DFT results

Calculations on an O atom (bonded to 1 In, 1 Ga and 1 Zn; 3.50 Å from the defect) at an O vacancy (charge 0; the missing O was bonded to 2 In, 1 Ga and 1 Zn; nearest metals Zn at 1.8 Å, Ga at 1.9 Å, In at 2.6 Å, In at 2.6 Å and Ga at 3.3 Å) in low-density a-InGaZnO4 (ρ = 4.75 g/cm³) with DFT-r2SCAN (remark: such values missed their lab check; a learned potential made the glass) yield a ¹⁷O NMR quadrupolar coupling parameter C_Q of 4.30 MHz and an EFG tensor asymmetry of 0.75.